DFT results

Q: What does HSE06-D3(BJ)//r2SCAN+rVV10 give for the etch step (*Ge)(*Si)(*SiH)SiF + HF(g) + H2O(g) → (*Si)(*SiH)SiF2 + *GeH + H2O(g) (HF breaking the Si-Ge back bond, with H2O as the proton's relay; Ge in place of one of the site's Si neighbours) on Si(100)-(2×1) passivated with one H per dimer atom (two per dimer) (1.18 nm² surface cell) (remark: r2SCAN+rVV10 missed its lab check on barriers; a higher saddle may lie on the way; the saddle covers only a later part of the step)?
A: The reaction barrier with respect to the adsorbed reactant is 1.23 eV and the E<sub>TS</sub> relative to the separated reactants is 0.44 eV.

Task: estimate the r2SCAN+rVV10 result for the etch step (*O)2SiF2 + HF(g) + H2O(g) → (*O)SiF3 + *OH + H2O(g) (HF breaking the Si-O back bond, with H2O as the proton's relay) on a-SiO<sub>2</sub> with 4.1 F atoms/nm² (at the Si atom initially bonded to two F (1.56, 1.58 Å) and two O (1.60, 1.61 Å), 1.61 Å bond cleaved, 1.45 nm² surface cell) (remark: this method missed its lab check on barriers; one patch of a glass that a learned potential made; one site of one small amorphous model; the surface is metastable, as it has a lower form).
Answer: reaction barrier measured from the adsorbed initial state 0.40 eV, E<sub>TS</sub> (relative to separated reactants) -0.75 eV, reverse barrier from the adsorbed products 0.28 eV and overall activation barrier including desorption (largest uphill energy difference from any state to a later one) 0.76 eV